{"formula": "tetragonal PtPd2TbB", "sg": "P4mm, no. 99", "xc": "r²SCAN", "phonon-limited resistivity at 300 K along the best direction in r2SCAN [μΩ cm]": 8.96}
{"formula": "rhombohedral Ta3TiC2N2", "sg": "R-3m, no. 166", "xc": "r²SCAN", "phonon-limited resistivity at 300 K along the best direction in r2SCAN [μΩ cm]": 36.08, "ratio of the highest to the lowest resistivity by direction in r2SCAN": 1.09, "phonon-limited resistivity at 77 K by Ziman's formula in r2SCAN [μΩ cm]": 6.67, "rise of the phonon-limited resistivity with temperature at 300 K in r2SCAN [% per K]": 0.371, "Drude lifetime of the electrons at 300 K in r2SCAN [fs]": 2.1, "plasma energy in r2SCAN [eV]": 7.81}